r2SCAN meta-GGA predicts that Pb3SnO (space group #221) has a bulk modulus of 59 GPa.
rVV10 gives I replacing Te (I_Te) (site 3 of 4) in Mo3VS4Te4 (space group #6) (1 out of 8) a density of states within about 0.4 eV of the Fermi level of 0.480 states/eV per atom.
evGW0@r²SCAN gives Na replacing Ag (NaAg) in Ag2HgGeSe2Te2 (space group #5) (1 out of 8) a computed widest gap near the Fermi level of 0.316 eV and a computed gap between filled and empty levels of 0.316 eV.
r2SCAN meta-GGA gives In4Al5Ga3P6As6 (space group P1) a density of 4.276 g/cm³, a mean distance to the nearest neighbour of 2.437 Å, a lattice constant a of 7.753 Å, a lattice constant b of 7.754 Å, a lattice constant c of 10.68 Å and a mean distance from Ga to its 4 nearest neighbours of 2.440 Å.
r²SCAN+D3(BJ)-ATM+SOC gives a neutral Hg vacancy (site 1 of 5) in CdHg5Te6 (space group P3m1) (36-atom cell, from the pure elements) (remark: doubtful: it includes the strain energy of another functional's geometry) a formation energy of 1.61 eV.
r2SCAN meta-GGA gives the SrYPt2P2 (11-20) surface (space group #164) (film 6.1 angstroms in thickness) a density of states within about 0.2 eV of the Fermi level of 0.786 states/eV per atom.
HSE06 hybrid DFT gives a neutral Fe vacancy (VFe) in FeAl2 (space group #227) (24-atom supercell) a density of states within about 0.4 eV of the Fermi level of 0.296 states/eV per atom, a spin polarisation near the Fermi level of -14.41 %, a net spin moment of the cell of 10.49 μB and a largest spin moment on one atom of 2.570 μB.
r²SCAN+rVV10 predicts that Br substituting for Te (next to 2 Mo and 1 Re) in Mo2VReTe8 (space group Pmm2) (12.5% Br) has a lattice constant a of 3.488 Å, a lattice constant b of 14.12 Å, a lattice constant c of 6.178 Å, a mean distance from the doped site to its 3 nearest neighbours of 2.643 Å and a change in volume per atom of -1.083 %.